First-principles data

We ran rev-vdW-DF2 on MoOCl4 adsorbed on Si-terminated Mo3Si(110) precovered with 5.2 I per nm² (1.35 nm² cell) and found that its shortest bond from adsorbate Cl to surface Mo is 2.46 Å, its shortest bond from adsorbate O to surface Si is 1.72 Å, its longest Mo-Cl bond length within the adsorbate is 2.54 Å and its Mo-O bond length within the adsorbate is 1.84 Å.